{"compound": "indium zinc oxide (amorphous, 5 In per 1 Zn)", "system": "O atom (bonded to 1 In and 3 Zn; 3.92 Å from the defect) at interstitial H (charge -1; as a hydroxyl; nearest metals Zn at 2.5 Å, Zn at 2.7 Å, In at 2.8 Å, In at 2.8 Å and In at 2.9 Å)", "method": "HSE06 on r2SCAN geometries", "remark": "such values missed their lab check; a learned potential made the glass; it may ionize in a larger cell; metals trap two of the electrons, and in HSE06 such forms are almost never as stable as charge +1", "nuclear quadrupole coupling constant C_Q of ¹⁷O [MHz]": 2.83}
{"compound": "amorphous oxide with a metal composition of In:Ga:Zn = 2:1:1", "system": "O atom (bonded to 3 In and 1 Ga; 2.92 Å from the defect) at two interstitial H from a split H2 (charge 0; as one H on metal and a hydroxyl; the metals nearest to either H are In at 1.7 Å, Zn at 2.5 Å, Ga at 2.6 Å, In at 2.6 Å and Ga at 3.0 Å)", "method": "r2SCAN", "remark": "such values missed their lab check; a learned potential made the glass; the structure isn't a minimum in HSE06", "nuclear quadrupole coupling constant C_Q of ¹⁷O [MHz]": 1.32, "quadrupolar asymmetry parameter ηQ": 0.37}
{"compound": "amorphous Ga-Zn oxide (Ga:Zn = 5:1)", "system": "O atom (neighbours Ga at 1.81 Å (which has 4 O), Ga at 1.93 Å (5 O), Zn at 1.97 Å (4 O); 2.85 Å from the defect) at an O vacancy (charge +2; the missing O was bonded to 2 Ga and 1 Zn; nearest metals Ga at 1.6 Å, Ga at 2.4 Å, Zn at 2.8 Å, Ga at 3.4 Å and Ga at 3.6 Å)", "method": "r2SCAN", "remark": "such values missed their lab check; a learned potential made the glass", "nuclear quadrupole coupling constant C_Q of ¹⁷O [MHz]": 6.43, "quadrupolar asymmetry parameter ηQ": 0.08}
{"compound": "amorphous In-Ga oxide (In:Ga = 1:1)", "system": "O atom (bonded to 2 In and 1 Ga; 2.82 Å from the defect) at two interstitial H from a split H2 (charge 0; as one H on metal and a hydroxyl; the metals nearest to either H are In at 1.8 Å, Ga at 2.3 Å, In at 2.7 Å, In at 2.7 Å and In at 2.8 Å)", "method": "r2SCAN", "remark": "such values missed their lab check; a learned potential made the glass", "nuclear quadrupole coupling constant C_Q of ¹⁷O [MHz]": 5.58, "quadrupolar asymmetry parameter ηQ": 0.30}
{"compound": "amorphous oxide with a metal composition of In:Ga:Zn = 1:4:1", "system": "O atom (bonded to 3 Ga; 2.45 Å from the defect) at an O vacancy holding two H (charge +2; as one H on metal and a hydroxyl; the missing O was bonded to 1 In, 1 Ga and 2 Zn; nearest metals Zn at 1.9 Å, Zn at 2.0 Å, Ga at 2.2 Å, In at 2.4 Å and Ga at 3.5 Å)", "method": "r2SCAN", "remark": "such values missed their lab check; a learned potential made the glass; the structure isn't a minimum in HSE06", "nuclear quadrupole coupling constant C_Q of ¹⁷O [MHz]": 4.56, "quadrupolar asymmetry parameter ηQ": 0.74}
{"compound": "gallium zinc oxide (amorphous, 2 Ga per 1 Zn)", "system": "O atom (bonded to 3 Ga; 2.80 Å from the defect) at interstitial H (charge -1; as a hydroxyl; nearest metals Ga at 2.2 Å, Ga at 2.2 Å, Zn at 2.4 Å, Ga at 2.9 Å and Ga at 3.1 Å)", "method": "LAK on r2SCAN geometries", "remark": "such values missed their lab check; a learned potential made the glass; metals trap two of the electrons", "nuclear quadrupole coupling constant C_Q of ¹⁷O [MHz]": 4.35}
{"compound": "amorphous In-Ga-Zn oxide (In:Ga:Zn = 1:2:1)", "system": "O atom (bonded to 1 In and 2 Ga at 1.80 to 2.35 Å), defect-free, quenched sample 5", "method": "HSE06 on r2SCAN geometries", "remark": "such values missed their lab check; a learned potential made the glass", "nuclear quadrupole coupling constant C_Q of ¹⁷O [MHz]": 5.99}
{"compound": "amorphous In-Ga oxide (In:Ga = 1:5)", "system": "O atom (bonded to 1 In and 2 Ga; 3.68 Å from the defect) at interstitial H (charge -1; as a hydroxyl; nearest metals Ga at 2.3 Å, Ga at 2.6 Å, In at 2.7 Å, Ga at 2.8 Å and Ga at 3.1 Å)", "method": "r2SCAN", "remark": "such values missed their lab check; a learned potential made the glass; metals trap two of the electrons, and in HSE06 such forms are almost never as stable as charge +1", "nuclear quadrupole coupling constant C_Q of ¹⁷O [MHz]": 4.84, "quadrupolar asymmetry parameter ηQ": 0.39}
{"compound": "amorphous In-Ga-Zn oxide (In:Ga:Zn = 2:3:1)", "system": "O atom (bonded to 1 In and 2 Ga; 3.36 Å from the defect) at an O vacancy (charge +2; the missing O was bonded to 2 In and 2 Ga; nearest metals Ga at 2.2 Å, In at 2.4 Å, In at 2.5 Å, Ga at 3.0 Å and Ga at 3.3 Å)", "method": "HSE06 on r2SCAN geometries", "remark": "such values missed their lab check; a learned potential made the glass", "nuclear quadrupole coupling constant C_Q of ¹⁷O [MHz]": 5.71}
{"compound": "amorphous Ga-Zn oxide (Ga:Zn = 1:1)", "system": "O atom (bonded to 2 Ga and 1 Zn; 3.26 Å from the defect) at an O vacancy holding two H (charge +2; as one H on metal and a hydroxyl; the missing O was bonded to 2 Ga and 1 Zn; nearest metals Ga at 1.8 Å, Zn at 2.2 Å, Ga at 2.9 Å, Zn at 3.1 Å and Ga at 3.2 Å)", "method": "HSE06 on r2SCAN geometries", "remark": "such values missed their lab check; a learned potential made the glass", "nuclear quadrupole coupling constant C_Q of ¹⁷O [MHz]": 5.11}
{"compound": "indium zinc oxide (amorphous, 1 In per 2 Zn)", "system": "O atom (bonded to 2 In and 1 Zn at 1.95 to 2.10 Å), pristine, quenched model 7", "method": "HSE06 on r2SCAN geometries", "remark": "such values missed their lab check; a learned potential made the glass", "nuclear quadrupole coupling constant C_Q of ¹⁷O [MHz]": 5.12}
{"compound": "indium zinc oxide (amorphous, 2 In per 1 Zn)", "system": "O atom (bonded to 4 In; 2.98 Å from the defect) at an O vacancy (charge +2; the missing O was bonded to 3 In and 1 Zn; nearest metals In at 2.3 Å, In at 2.3 Å, In at 2.6 Å, Zn at 2.7 Å and In at 3.3 Å)", "method": "HSE06 on r2SCAN geometries", "remark": "such values missed their lab check; a learned potential made the glass; includes a lasting rearrangement of the glass; the sign means little, as η is near 1", "nuclear quadrupole coupling constant C_Q of ¹⁷O [MHz]": 1.33}